Simulation summary

GGA-PBEsol run on bismuth sulfide (R-3c), +0.8% uniaxial deformation along [0001] finished: min. optical phonon freq. at Γ (imag. as negative) = 44.24 1/cm
HSE03 run on La3Zn2Sn (P4/mmm) finished: density of states within about 0.2 eV of the Fermi energy = 0.761 states/eV per atom
PET-MAD-S 1.6 (machine-learned potential) run on TiNbCN (P-3m1) finished: formation energy from the elements = -1.0 eV per atom
LDA run on Ca2MgS3 (P-3m1) finished: average volume per atom = 20 Å3/atom
GGA-PBEsol run on BaCd3Te4 (P4/mmm), in the BaCa3Te4 lattice finished: density of states within about 0.2 eV of the Fermi energy = 0.463 states/eV per atom
LDA run on CrB4 (Immm), +1.6% uniaxial strain along [100] finished: density of states within about 0.2 eV of the Fermi energy = 0.115 states/eV per atom, E_strain = 2.550 meV atom⁻¹, uniaxial stress (+ tensile, − compressive) = 7.195 GPa
PET-OMat-S (machine-learned potential) run on CdNbCu4 (F-43m) finished: formation energy from the elements = 0.1 eV per atom
GGA-PBEsol run on zinc germanate (Imma) finished: theoretical E_gap = 1.2 eV [observed: Zn2GeO4 (R-3): band gap = 4.68 eV]
PET-MAD-S 1.6 (machine-learned potential) run on AgBaIrH6 (F-43m) (remark: without LO-TO splitting) finished: ω_max(Γ) = 2009 1/cm
LDA run on MgCd3SeS3 (Amm2) (remark: doubtful) finished: static ε_r = 9
PET-MAD-S 1.6 (machine-learned potential) run on In3Al2PAs4 (R3m) finished: min. optical phonon freq. at Γ (imag. as negative) = 35.24 1/cm
r²SCAN run on HfSn2GeO8 (Cmmm) finished: min. optical phonon freq. at Γ (imag. as negative) = 93.75 1/cm, κ_l,avg (300 K) = 18.50 W/m·K, average lattice thermal conductivity of the isotopically pure crystal at 300 K = 18.88 W/m·K
HSE run on Sc4SiSe3 (I4/mmm), +1% uniaxial deformation along [100] finished: density of states within about 0.2 eV of the Fermi energy = 0.322 states/eV per atom, E_strain = 1.236 meV atom⁻¹, uniaxial stress (+ tensile, − compressive) = 1.912 GPa
GGA-PBEsol run on BaHBrCl (Pm), -1% biaxial strain parallel to (001) finished: E_strain = 0.733 meV atom⁻¹, avg. in-plane stress (+ = tension) = -0.447 GPa
GGA-PBEsol run on SnHg4Se5 (I-4) finished: bulk modulus B_0 = 45 GPa
GGA-PBEsol run on D019 Fe3Sn (P63/mmc), [11-20], [0001] shear strain component = +5.4% finished: density of states within about 0.2 eV of the Fermi energy = 0.665 states/eV per atom, degree of spin polarisation around E_F = -10.96 %, max. atomic spin moment m_s = 2.244 μ_B, E_strain = 7.765 meV atom⁻¹, shear stress τ = 3.409 GPa [observed: unstrained Fe3Sn (D0_19, P63/mmc): ordered moment = 2.27 μB (for Fe, 77 K)]